1. reaction Mo(C6H6)2* + O* → Mo(C6H6)* + cyclo[CH(O)CHCHCHCHCH]* on Mo(321): harmonic transition-state theory on RPBE//rev-vdW-DF2 (remark: an adsorbate's ring lies on the surface, and has nearly left its metal; the barrier may be far too high, as the path may not begin at the reactant's lowest pose; only an estimate, as no saddle converged) log10 of the forward rate constant in s⁻¹ (200 °C, per site at unit coverages) -16.9, log10 of the forward rate constant in s⁻¹ (300 °C, per site at unit coverages) -11.6, log10 of the forward rate constant in s⁻¹ (400 °C, per site at unit coverages) -7.9
2. an O vacancy near the interface of orthorhombic HfO2(100) on amorphous SiO2, 1.8 Å into the orthorhombic HfO2 from interface 1, total charge 0, reaction: the O vacancy + H2 → 2 H on its cations: RPBE (remark: one path at one site in one model; an end point may not be fully relaxed; more than one step, with one saddle converged; not checked against measurements) forward barrier 0.54 eV
3. adsorbed Cl on Rh-precovered (20.2 nm⁻²) Si-terminated RhSi(011) of MnP type (cell axes ordered b < a < c), 1.58 nm² cell: rev-vdW-DF2 shortest bond from adsorbate Cl to surface Rh 2.42 Å
4. HfO2/SiO2/Si(001) structure with nitridation of the SiO2 layer, Si atom (bonded to 1 F at 1.60 Å, 1 O at 1.64 Å and 2 Si at 2.35 Å; bonded to the added F; 0.5 Å into the Si from the Si/SiO2 interface at the channel's lower face) at a Si dangling bond (backed by two Si and one O) with added F (charge 0; 0.2 Å into the amorphous SiO2 from the Si/SiO2 interface at the channel's lower face) in a stack: r2SCAN ΔSCF on HSE06 geometries (remark: atoms' shifts narrowly missed their lab check; one small model of the interface; the frozen core made Si's shifts 12% too large in test molecules) core-level Si 2p binding-energy shift (relative to the mean line inside the Si without the defect) 2.11 eV
5. bixbyite In2O3 (Ia-3, cubic), Ag dopant on an In site (AgIn), charge +1, spin 1/2, on the In site with 6 O at a mean 2.18 Å, about Ci symmetry, nucleus: In with 6 O at 2.11 to 2.22 Å, 3.84 Å from the atom with the most spin, mean of 2 alike: PBEsol on HSE06 geometries quadrupole coupling eQVzz/h of ¹¹⁵In -127 MHz, net spin on the atom (in its Voronoi cell) 0.001 electrons
6. NH-decorated O vacancy near the interface of HfO2 on an Si(001) substrate, 0.3 Å into the amorphous HfO2 from interface 1, the upper (001) face of Si against HfO2: DFT (r2SCAN) (remark: one site in one model; a metastable level in HSE06; the passivant doesn't stay bonded at the defect; its rebonding leaves an atom further out short of a bond; the same calculation in HSE06 missed its lab check) transition level above valence band of Si (-1/-2) 0.24 eV
7. amorphous SiO2 on amorphous InGaZnO4 (model 2), added Cl atom (bonded to 2 Ga at 2.26 to 2.48 Å with an angle of 120°; 6.4 Å into the amorphous InGaZnO4 from the interface) at an O vacancy with added Cl (charge +1; 6.4 Å into the amorphous InGaZnO4 from the interface) in a stack: PBEsol ΔSCF on HSE06 geometries (remark: atoms' shifts narrowly missed their lab check; one small model of the interface; includes a wider rearrangement of the stack) core-level Cl 2p3/2 binding energy (from the valence band maximum of amorphous InGaZnO4, calibrated to one measured line) 198.29 eV
8. fluorinated m-HfO2(-111) with 18.3 F/nm², reaction Hf* + F* + SiCl4(g) → HfCl* + SiFCl3(g) at a top Hf atom (originally bonded to 6 F; already out on the surface, 6.3 Å from its lattice site), in a rebuilt form of the surface, 1.31 nm² cell: RPBE//r2SCAN+rVV10 (remark: not checked against measurements; the surface has many rebuilt forms, and lower ones may exist; the surface is metastable, as it has a lower form) reaction energy of the ligand's uptake -0.15 eV
9. Sc–N bond cleavage in ScCl2(H2O)-NHSc(OH)2(H2O) (a cluster model of ScN) by OH⁻ in aqueous solution, 3 further explicit waters, etchant at 1 mol/L, hydrolysis: ωB97M-V/C-PCM//B3LYP-D4 (remark: this method missed its lab check; the metal has fewer neighbors than in many solids, so may react far more easily than its film; the metal may hold too few waters; ωB97M-V's barriers on metals are below measured ones; forms with a further bridge, which can be much lower, were left out) Gibbs energy barrier at 25 °C (largest rise from the reactants or any minimum reached first) 63.3 kJ/mol, log10 of the Eyring rate per bond in s⁻¹ (25 °C, 1 mol/L of etchant) 1.7
10. one cadmium atom on free-standing monolayer 1H-MoTe2 with one molybdenum vacancy, at the transition state for passing through: r2SCAN+rVV10 distance from the sheet's mid-plane 3.57 Å, Bader charge of Cd 0.33 e, Hirshfeld moment of Cd 0.00 μB, net spin moment 2 μB, shortest Cd-Te distance 2.82 Å, deformation energy of the sheet 0.66 eV
11. bare diamond(100), with symmetric dimers (2×1), O atom (bonded to H and C) of intact adsorbed acetic acid, coverage 0.99 per nm²: HSE06 ΔSCF on r2SCAN+rVV10 geometries (remark: not checked against measurements; a lower magnetic state wasn't used; at best metastable, as a reacted form is lower) core-level O 1s binding-energy shift (relative to O bonded to H and C in gaseous AcOH) -2.50 eV
12. gas-phase reaction RuCl2(CO)3 + HCOOH → Ru(HCOO)Cl(CO)3 + HCl: r2SCAN-D4//ωB97X-D3(BJ) (remark: the same calculation in ωB97M-V missed its lab check on transition metals' reaction enthalpies) reaction enthalpy at 298 K -43.9 kJ/mol
13. reaction NH* → H* + N* on Al/Co-terminated CoAl(110) precovered with 6.6 Al(CH3) per nm², 0.91 nm² cell: rev-vdW-DF2 (remark: the barrier may be too high, as the path starts above the reactants' lowest state; the layer rearranges into a higher form than its reference, and a lower one may exist) N-H distance in the transition state (breaking bond) 1.46 Å, magnitude of the transition state's imaginary frequency (rigid slab) 1249 cm-1, net Bader charge on the adsorbate in the transition state -1.51 e, zero-point correction to the forward barrier -0.19 eV
14. wurtzite GaN (P63mc), Be on Ga's site next to Mg on Ga's site, net spin 0 μB at charge 0 and 1 μB at charge -1: DD-r2SCAN (remark: one charge is never the lowest (negative U); the spin is unsure; one vibration describes it poorly; from an extrapolated curve; such values missed their lab check) Huang Rhys factor (charge 0, from the geometry of charge -1) 12
15. 4H-SiC, pair made of a S dopant on a C site and a B dopant on a C site (SC–BC), in its lowest form at each charge: DFT (r2SCAN) (remark: not checked against measurements) lowest principal value of the elastic dipole (positive if it expands the crystal) (charge 0) 19.9 eV, middle principal value of the elastic dipole (positive if it expands the crystal) (charge 0) 21.6 eV, highest principal value of the elastic dipole (positive if it expands the crystal) (charge 0) 23.0 eV
16. a-In–Ga–Zn–O with cation ratio In:Ga:Zn = 2:1:3, metal with a share of the trapped electrons at interstitial H (charge -1; with two electrons trapped on metals): LAK ΔSCF on r2SCAN geometries (remark: not checked against measurements; a learned potential made the glass; without the cell's charged background, about 0.2 eV higher per unit of positive charge; most sites may ionize in a larger cell; some sites include a lasting rearrangement of the glass; most sites are probably less stable than at charge +1) core-level Zn 2p binding-energy shift (relative to its element's mean in the defect-free film, mean over 12 sites where that is Zn) -0.21 eV, core-level Zn 2p binding-energy shift (relative to its element's mean in the defect-free film, lowest of 12 sites where that is Zn) -0.47 eV, core-level Zn 2p binding-energy shift (relative to its element's mean in the defect-free film, highest of 12 sites where that is Zn) 0.27 eV
17. NiSi (Pnma, orthorhombic), free-standing (010) slab, 0.67 nm thick,, 4 atomic layers, with 3.5 Cl atoms/nm² adsorbed in an ordered layer on the top face, 300 K, current along [001]: PBEsol on rescaled r2SCAN geometries (remark: not checked against measurements) ballistic conductance per width (Fermi level shifted by -0.2 eV) 3.33 G₀/nm, ballistic conductance per width (Fermi level shifted by -0.1 eV) 3.23 G₀/nm, ballistic conductance per width (Fermi level shifted by +0.1 eV) 2.89 G₀/nm, ballistic conductance per width (Fermi level shifted by +0.2 eV) 3.74 G₀/nm
18. amorphous In-Ga oxide (In:Ga = 3:1), O atom (bonded to 1 In and 3 Ga; 3.23 Å from the defect) at interstitial H (charge +1; as a hydroxyl; nearest metals In at 2.6 Å, Ga at 2.6 Å, Ga at 2.7 Å, In at 2.9 Å and In at 2.9 Å): DFT (r2SCAN) (remark: not checked against measurements; a learned potential made the glass; without the cell's charged background, about 0.2 eV higher per unit of positive charge; with the core hole its sign may differ) initial-state O 1s binding-energy shift (relative to its element's mean in the defect-free film) 0.43 eV, initial-state O 1s binding-energy shift (relative to the same atom without the defect) 0.47 eV
19. ordered ZnSe0.25S0.75 (P-43m, cubic), Re dopant on a Zn site (ReZn), an ordered alloy: r2SCAN with HSE06 band edges (remark: spin-orbit coupling matters here, and is left out; less sure for a partly filled d or f shell; a charge may not be stable; an unsure finite-size correction; the host's gap may be too narrow) transition level above valence band (+3/+2) 0.21 eV, transition level below conduction band (+3/+2) 2.82 eV
20. α-cristobalite SiO2(101) surface with 4.9 single silanol groups/nm², reaction O-GaMe2* + glycol → O-GaMe(OCH2CH2OH)* + CH4 (co-reactant's ligand exchange; following O-H* + GaMe3 → O-GaMe2* + CH4; the grafted Ga is bonded to one O and one OH of the surface), 1.63 nm² cell: rev-vdW-DF2//r2SCAN+rVV10 (remark: not checked against measurements; includes a rearrangement of the surface) adsorption energy before reaction (negative if bound) -1.19 eV
21. intact Al–O bond close to the Al2O3/Ge(001) interface, 0.9 Å into the amorphous Al2O3 from interface 1, the upper (001) face of Ge against Al2O3, total charge 0, reaction: Al-O + H2O → Al-OH + H-O: RPBE (remark: one path at one site in one model; an end point may not be fully relaxed; the end is hardly a minimum; the path dips below its start; not checked against measurements) reaction energy (final less initial state) 0.70 eV
22. a Ga vacancy near the interface of amorphous Al2O3 on amorphous InGaZnO4, 2.2 Å into the amorphous InGaZnO4 from interface 1: hybrid DFT (HSE06) (remark: one site in one model; a metastable level; includes a wider rearrangement of the stack; this method missed its lab check) transition level above valence band of amorphous InGaZnO4 (+3/+2) 1.25 eV
23. Si dangling bond back-bonded to two O and one Ge near the SiO2/Ge(001) interface, 1.1 Å into the amorphous SiO2 from interface 2, total charge 0, reaction: Si• + HCl → Si-Cl + H: HISS (remark: one path at one site in one model; the products have a lower arrangement; not checked against measurements) reverse barrier 0.25 eV, reaction energy (final less initial state) 0.01 eV
24. Al0.75Sc0.25N in the sodium chloride structure with Ca occupying 4.17% of the cation positions and O occupying 4.17% of the anion positions, stress-free, one quasi-random Al34Sc12Ca2N46O2 cell: HSE06 on r2SCAN+rVV10 geometries (remark: the same calculation in r2SCAN+rVV10 missed its lab check) energy relative to the wurtzite phase 192.5 meV per formula unit
25. NbSi2 (P6222), free-standing 1.13 nm thick (10-11) film, 29 atomic layers, both faces Si-terminated and cut 0.67 Å above the next Si layer: PBEsol on rescaled r2SCAN geometries (remark: not checked against measurements; partly reconstructed from the ideal cut) excess energy over the bulk crystal (0 K, surplus atoms referred to diamond Si) 0.356 eV/atom, excess energy per nominal surface area (0 K, surplus atoms referred to diamond Si) 2.22 J/m²
26. alpha-Al2O3, pair made of a Si dopant on an Al site and a Cl dopant on an O site (SiAl–ClO), charge -1, spin 1/2, about C1 symmetry, nucleus: Al with 5 O at 1.80 to 1.99 Å and 1 Cl at 2.13 Å, 4.49 Å from the atom with the most spin: PBEsol on HSE06 geometries quadrupole coupling eQVzz/h of ²⁷Al -4.76 MHz, net spin on the atom (in its Voronoi cell) 0.011 electrons
27. amorphous oxide of Ga and Zn in the atomic ratio 1:2, O atom (of a hydroxyl; neighbours Ga at 1.92 Å (which has 4 O), Zn at 2.01 Å (4 O), Zn at 2.28 Å (5 O); H at 1.025 Å; 1.02 Å from the defect) at interstitial H (charge +1; as a hydroxyl; nearest metals Ga at 2.2 Å, Ga at 2.4 Å, Zn at 2.5 Å, Zn at 2.7 Å and Zn at 2.9 Å): r2SCAN with a full core hole (remark: such values missed their lab check; a learned potential made the glass) shift of the onset of the O K-edge absorption (relative to the same atom without the defect) 1.59 eV, shift of the centroid of the O K-edge absorption (relative to the same atom without the defect) 0.69 eV
28. bare m-HfO2(-111), band of the antisymmetric Si-C stretch of CH3 bonded to Si (mixed with the rock of CH3 bonded to Si; skeletal bend at Si bonded to two C, N and O; one mode per cell) at the reacting site after the step SiMe2(NMe2)2 → SiMe2(NMe2)* + NMe2*, 1.3 nm² cell: DFT-PBEsol (remark: not checked against measurements; the product may have lower forms; rough, from few k-points) infrared intensity (per cell, summed over both in-plane directions) 110 km/mol
29. ordered Ga0.875Al0.125As (F-43m, cubic), Mn interstitial (Mn(i)), an ordered alloy: DD-RSH-CAM distance from the Mn atom to its nearest neighbour, As (charge +2) 2.54 Å, distance from the Mn atom to its nearest neighbour, As (charge +1) 2.51 Å
30. gaseous Ni(O2CH), name: (formato)nickel: CCSD(T)//ωB97X-D3(BJ) (remark: not checked against measurements; a ground state's spin is unsure; this method's vertical and adiabatic electronic energies are in an impossible order, so at least one is poor) adiabatic electron affinity 0.60 eV
31. tetragonal (P42/nmc) Hf0.5Zr0.5O2 with Mg on 3.12% of the cation sites and Ta on 6.25% of the cation sites, stress-free, one quasi-random Zr15Hf14Ta2MgO64 cell: DFT (LDA) (remark: not checked against measurements) shortest edge of the pseudocubic cell 5.009 Å, middle edge of the pseudocubic cell 5.011 Å, longest edge of the pseudocubic cell 5.105 Å
32. beta-Si3N4 (P63/m, hexagonal), Ta dopant on a Si site (TaSi): G0W0 from r2SCAN + r2SCAN relaxation energies (remark: spin-orbit coupling matters here, and is left out; less sure for a partly filled d or f shell; an unsure finite-size correction; the host's gap may be too narrow; not converged with the cell's size; not checked against measurements) transition level above valence band (-1/-3) 5.18 eV